Calculated properties

Calculations on K₃CeSn₂Se₆ in #12 with r2SCAN+rVV10 yield a n(K 3p) per atom summed over filled states of 6.0, a K 3p-band center vs. EF (occupied states) of -14.02 eV, a n(Ce 5d) per atom summed over filled states of 2.1, a n(Ce 4f) per atom summed over filled states of 1.0, a Ce 4f-band center vs. EF (occupied states) of -1.12 eV and a n(Sn 5s) per atom summed over filled states of 1.7.
Calculations on ScMg2In in Amm2 with DFT (r2SCAN) yield a n(Sc 3d) per atom summed over filled states of 2.1, a Sc 3d-band center vs. EF (occupied states) of -1.26 eV, a n(In 5s) per atom summed over filled states of 1.4, an In 5s-band center vs. EF (occupied states) of -5.84 eV, a n(In 5p) per atom summed over filled states of 3.1 and an In 5p-band center vs. EF (occupied states) of -2.54 eV.